Computed values

A Sn-for-Ti substitution (site 1 of 3) in Hf4Ti3CN6 (#160) (16.7% Sn-doped) was studied in PBEsol, where its N(E) within ~0.4 eV of EF equals 0.298 states/eV per atom.
Within HSE06, the TiCuB (001) surface (#63) (7.5 Å thick layer) is found to have an E_vac − EF of 4.02 eV.
A film, in (101) orientation, of Ti2Pd (approximately 12 Å thick, with Mg on the outermost Ti sites) was studied in HSE06, where its N(E) within ~0.2 eV of EF equals 0.612 states/eV per atom.
ordered Cd0.25Hg0.75Se0.25S0.75 (#160) was studied in PBE0-1/3 (remark: doubtful: it includes the strain energy of another functional's geometry), where its ΔE_mix vs. P-43m CdHg3Se4 and P-43m CdHg3S4 equals 4.360 meV/atom.
A nanosheet of TaVMo2O11 (#160) (2-layer slab) was studied in HSE03 (remark: doubtful), where its electron affinity equals 7.86 eV.
Within PET-OMat-S+D3(BJ) (machine-learned potential), wurtzite-stannite Ag2ZnSiS4 is found to have a Debye temperature derived from elastic moduli of 262.8 K.
Within HSE06, a neutral Pd-on-Hf antisite in Hf2Pd9Sn (P4/mmm) (24-atom cell, from the pure elements) (remark: doubtful: it includes the strain energy of another functional's geometry) is found to have a formation energy of 3.80 eV.
Within r²SCAN, the (010) surface of MgHg2Te3 (Imm2) (6.9 Å film) is found to have an electron affinity of 4.08 eV.